Simulation summary

Calculations on the recoil ejection of HfF3 from the surface of amorphous HfO₂ loaded with 15.1 nm⁻² HF, starting from the bare surface (COM kick to HfF₃ along the outward normal, 3 Hf-F bonds to slab, group's Hf at depth 1.54 Å from topmost atom, A_cell = 1.19 nm², T = 0 K) with RPBE on r2SCAN geometries (remark: not checked against measurements; a learned potential made the glass) yield a frozen-atom removal energy (to take neutral HfF3 far away with every atom frozen) of 9.08 eV.